First-principles data

Within HSE06, a nearest-neighbor Lu$_\text{Hf}$–Lu$_\text{Hf}$ pair in monoclinic HfO$_{2}$ (P2$_{1}$/c) (spin-1/2 center with charge -1 and roughly C1 symmetry) (remark: this charge is never the stable one) is found to have a net spin magnetization summed over all Hf sites of -0.02 electrons, a net spin magnetization summed over all Lu sites of -0.01 electrons and a net spin magnetization summed over all O sites of 1.02 electrons.